First-principles data

Formula, Symmetry, Method, Photon-energy span of the hyperbolic band [eV], C*, Lightness in CIE L*a*b* colour space, CIELAB a*, CIE 1976 colour parameter b*, "Minimum principal-axis plasma energy ħω_p,min [eV]"
Fe2Ni3, "C2/m, #12", r²SCAN, 0.00, 2, 83.7, 0.00, 2, 6.21
Ca2ScMn6Si6, I4/mmm, r²SCAN, 0.00, 6, 77.2, 0.00, 6, 1.31